{"formula": "HfTiSi2 (010)", "sg": "P2_1/m", "case": "3.7 Å film", "xc": "GGA-PBE", "surface energy σ [J m-2]": 1.94}
{"formula": "FeSi-type PtAl (110)", "case": "6.9 Å film", "xc": "PET-OMAD-S (machine-learned potential)", "surface energy σ [J m-2]": 1.84}
{"formula": "Al2NP (11-20)", "sg": "R3m", "case": "8.6 Å film", "xc": "GGA-PBE", "remark": "doubtful: it includes the strain energy of another functional's geometry", "surface energy σ [J m-2]": 0.39}
{"formula": "Cd3SeTe2 (11-20)", "sg": "P3m1", "case": "4.6 Å film", "xc": "revPBE+D3", "remark": "doubtful: it includes the strain energy of another functional's geometry", "surface energy σ [J m-2]": 0.37}
{"formula": "Al5As4Sb (11-20)", "sg": "R3m", "case": "8.2 Å film", "xc": "PET-OMAD-S (machine-learned potential)", "surface energy σ [J m-2]": 0.69}
{"formula": "β-tin-type indium(III) antimonide (100)", "case": "9.0 Å film", "xc": "revPBE", "remark": "doubtful: it includes the strain energy of another functional's geometry", "surface energy σ [J m-2]": 0.25}
{"formula": "RhPt (110)", "sg": "P4/mmm", "case": "11.6 Å film", "xc": "PET-OMAD-S (machine-learned potential)", "surface energy σ [J m-2]": 2.39}
{"formula": "TiGeO4 (010)", "sg": "Cmmm", "case": "9.6 Å film", "xc": "GGA-PBEsol", "surface energy σ [J m-2]": 1.14}
{"formula": "α-lead difluoride (001)", "sg": "Pnma", "case": "15.3 Å film", "xc": "LDA", "remark": "doubtful: it includes the strain energy of another functional's geometry", "surface energy σ [J m-2]": 0.49}
{"formula": "Pb3Se2Te (110)", "sg": "I4/mmm", "case": "9.3 Å film", "xc": "PET-OMat-S (machine-learned potential)", "surface energy σ [J m-2]": 0.18}
{"formula": "VPtSi (110)", "sg": "F-43m", "case": "6.2 Å film", "xc": "RPBE", "remark": "doubtful: it includes the strain energy of another functional's geometry", "surface energy σ [J m-2]": 1.65}
{"formula": "HfNb2CN2 (001)", "sg": "Immm", "case": "18.8 Å film", "xc": "PET-OMat-S (machine-learned potential)", "surface energy σ [J m-2]": 1.80}
{"formula": "2H-aluminium phosphide (10-10)", "case": "16.7 Å film", "xc": "r²SCAN+D4", "surface energy σ [J m-2]": 1.03}
{"formula": "zincblende cadmium(II) sulfide (110)", "sg": "F-43m", "case": "6.2 Å film", "xc": "MACE-MPA-0 (machine-learned potential)", "surface energy σ [J m-2]": 0.38}
{"formula": "LiAg (10-10)", "sg": "P6_3/mmc", "case": "10.2 Å film", "xc": "revPBE", "remark": "doubtful: it includes the strain energy of another functional's geometry", "surface energy σ [J m-2]": 0.56}
{"formula": "TiRuO4", "sg": "P-421m", "case": "(100) surface, 4.6 Å film", "xc": "MACE-MPA-0 (machine-learned potential)", "surface energy σ [J m-2]": 0.92}
{"formula": "Ga3PAsSb", "sg": "P3m1", "case": "(11-20) surface, 6.1 Å film", "xc": "SevenNet-l3i5 (machine-learned potential)", "surface energy σ [J m-2]": 0.52}
{"formula": "Zn5SSe2Te2 (11-20)", "sg": "R3m", "case": "4.1 Å film", "xc": "SevenNet-0+D3(BJ) (machine-learned potential)", "surface energy σ [J m-2]": 0.40}
{"formula": "NiFe (110)", "sg": "P4mm", "case": "3.5 Å film", "xc": "GGA-PBE", "surface energy σ [J m-2]": 2.25}
{"formula": "CoNiB2", "sg": "P21/m", "case": "(100) surface, 3.7 Å film", "xc": "GGA-PBE", "remark": "doubtful: it includes the strain energy of another functional's geometry", "surface energy σ [J m-2]": 2.71}
{"formula": "pyrite iron disulphide (001)", "sg": "Pa-3", "case": "8.0 Å film", "xc": "PW91", "remark": "doubtful: it includes the strain energy of another functional's geometry", "surface energy σ [J m-2]": 1.09}
{"formula": "yttrium niobate (001)", "sg": "P2/c", "case": "7.9 Å film", "xc": "MACE-MPA-0+D3(BJ) (machine-learned potential)", "remark": "doubtful: the cells may differ in a second way, such as a distortion that only some of them made, so their differences needn't come from the stated change", "surface energy σ [J m-2]": 1.12}
{"formula": "orthorhombic CsPbBr3", "sg": "Pnma", "case": "(010) surface, 4.5 Å film", "xc": "GGA-PBEsol", "surface energy σ [J m-2]": 0.13}
{"formula": "FeB-type titanium monosilicide (001)", "sg": "Pnma", "case": "5.0 Å film", "xc": "GGA-PBE", "remark": "doubtful: it includes the strain energy of another functional's geometry", "surface energy σ [J m-2]": 2.35}